Calculated properties

B2 CoBe / r2SCAN meta-GGA / strain ε of the best symmetry-retaining coincidence lattice with Si(001): 5.8 % / area of the smallest cell lattice-matched to silicon (001) to within 2%: 59 Å² / misfit strain for the best simple symmetry-preserving match to Si(001): 5.8 % / lattice mismatch strain with Si(001) at the best simple match: 5.8 %
MnCo4Be (P4/nmm) / r2SCAN meta-GGA / strain ε of the best symmetry-retaining coincidence lattice with Si(001): 1.5 % / area of the smallest cell lattice-matched to silicon (001) to within 2%: 15 Å² / misfit strain for the best simple symmetry-preserving match to Si(001): 1.5 % / lattice mismatch strain with Si(001) at the best simple match: 1.5 %
YHSe (P4/nmm) / r2SCAN meta-GGA / strain ε of the best symmetry-retaining coincidence lattice with Si(001): 0.4 % / area of the smallest cell lattice-matched to silicon (001) to within 2%: 15 Å² / lattice mismatch strain with Si(001) at the best simple match: 0.4 %
Mn2Co4BeSi (P4/mmm) / r2SCAN meta-GGA / strain ε of the best symmetry-retaining coincidence lattice with Si(001): 1.2 % / area of the smallest cell lattice-matched to silicon (001) to within 2%: 15 Å² / misfit strain for the best simple symmetry-preserving match to Si(001): 1.2 % / lattice mismatch strain with Si(001) at the best simple match: 1.2 %
BaLuMgO2(BO3) (P4bm) / r2SCAN meta-GGA / strain ε of the best symmetry-retaining coincidence lattice with Si(001): 1.1 % / area of the smallest cell lattice-matched to silicon (001) to within 2%: 30 Å² / misfit strain for the best simple symmetry-preserving match to Si(001): 1.1 % / lattice mismatch strain with Si(001) at the best simple match: 1.1 %
BaSr2SiO5 (I4/mcm) / r2SCAN meta-GGA / strain ε of the best symmetry-retaining coincidence lattice with Si(001): 10.0 % / area of the smallest cell lattice-matched to silicon (001) to within 2%: 163 Å² / misfit strain for the best simple symmetry-preserving match to Si(001): 10.0 % / lattice mismatch strain with Si(001) at the best simple match: 10.0 %
Heusler Co2MnSi (Fm-3m) / r2SCAN meta-GGA / strain ε of the best symmetry-retaining coincidence lattice with Si(001): 2.5 % / misfit strain for the best simple symmetry-preserving match to Si(001): 2.5 % / lattice mismatch strain with Si(001) at the best simple match: 2.5 %